* Sr2ZrTiO6 in Amm2, started as Amm2: DFT (PBE) E_form -3.18 eV per atom